Calculated properties

hcp tungsten by PW91 -> min. optical phonon freq. at Γ (imag. as negative) 27.28 1/cm
YGaP<sub>2</sub> (P3m1) by DFT-PBEsol -> min. optical phonon freq. at Γ (imag. as negative) 37.30 1/cm
Mg<sub>6</sub>Zn<sub>2</sub>GaN (P4/mmm) by DFT-PBE -> min. optical phonon freq. at Γ (imag. as negative) -127.5 1/cm
ordered Zn<sub>0.5</sub>Hg<sub>0.5</sub>Se<sub>0.5</sub>Te<sub>0.5</sub> (Pmm2), +1% biaxial strain in (100), no Poisson relaxation by SevenNet-0 (machine-learned potential) -> min. optical phonon freq. at Γ (imag. as negative) 33.96 1/cm
ordered Cd<sub>0.5</sub>Zn<sub>0.5</sub>S<sub>0.5</sub>Se<sub>0.5</sub> (P3m1), (0001) in-plane biaxial strain of -1.5% by Stillinger-Weber (force field) -> min. optical phonon freq. at Γ (imag. as negative) 93.95 1/cm
cubic STO (Pm-3m), under uniaxial strain of +1.5% in the [111] direction, other dimensions fixed by rev-vdW-DF2 (remark: doubtful) -> min. optical phonon freq. at Γ (imag. as negative) -153.6 1/cm
ordered Si<sub>0.5</sub>Ge<sub>0.5</sub> (P1), pressure: 5 GPa by SevenNet-0 (machine-learned potential) (remark: doubtful) -> min. optical phonon freq. at Γ (imag. as negative) 77.82 1/cm
Ge3Si (P3m1), +4.5% shear strain between [0001] and [11-20] by Tersoff (force field) -> min. optical phonon freq. at Γ (imag. as negative) 116.2 1/cm
GeSi3 (P3m1), +1.5% biaxial strain in the (0001) plane by CHGNet 0.3.0 (machine-learned potential) -> min. optical phonon freq. at Γ (imag. as negative) 75.43 1/cm
titanium nitride, +1.5% uniaxial deformation along [111] by MEAM (force field) -> min. optical phonon freq. at Γ (imag. as negative) 537.8 1/cm
ordered Sn<sub>0.25</sub>Ge<sub>0.25</sub>Si<sub>0.5</sub>O<sub>2</sub> (C2) by MACE-MPA-0 (machine-learned potential) -> min. optical phonon freq. at Γ (imag. as negative) 57.92 1/cm
ZnPdAl<sub>2</sub> (Fm-3m) by DFT-PBE -> min. optical phonon freq. at Γ (imag. as negative) 78.97 1/cm